First-principles data

Task: estimate the r2SCAN+rVV10 result for the (131) surface of Ga2SnSiS6 [Fdd2].
Answer: surface energy γ 0.5 J m⁻²

Q: What does r²SCAN give for a (21-30)-oriented Hf$_6$NiGa$_2$ surface [No. 189] (non-spin-polarized)?
A: The surface energy γ is 2.1 J m⁻².

Task: estimate the r²SCAN result for a (101)-oriented tetragonal PtS surface.
Answer: surface energy γ 0.9 J m⁻²

Task: estimate the r²SCAN result for the (110) surface of Cu2AlBSe4 [I-4] (remark: perhaps lowered by a distortion).
Answer: surface energy γ 0.8 J m⁻²

Task: estimate the r²SCAN result for a (0001)-oriented KGdZn$_2$Ge$_2$ surface [No. 194].
Answer: surface energy γ 0.5 J m⁻²

Q: What does r²SCAN give for a (100)-oriented MgZn$_3$O$_4$ surface [No. 139]?
A: The surface energy γ is 0.9 J m⁻².

Task: estimate the r²SCAN result for a (212)-oriented FeCo$_2$Sn$_3$ surface [No. 51].
Answer: surface energy γ 1.1 J m⁻²

Task: estimate the r²SCAN result for a (001)-oriented SrCoN surface [No. 131].
Answer: surface energy γ 1.2 J m⁻²

Q: What does r²SCAN give for a (001)-oriented Cu$_5$O$_2$(AsO$_4$)$_2$ surface [No. 2]?
A: The surface energy γ is 0.7 J m⁻².

Task: estimate the r²SCAN result for the (121) surface of MgScCrS4 [Imma] (remark: may be polar).
Answer: surface energy γ 0.8 J m⁻²

Q: What does r²SCAN give for a (021)-oriented Ag$_3$Sb surface [No. 59]?
A: The surface energy γ is 0.6 J m⁻².

Q: What does r²SCAN give for a (10-17)-oriented NaCaCl$_3$ surface [No. 148] (remark: perhaps lowered by a distortion)?
A: The surface energy γ is 0.2 J m⁻².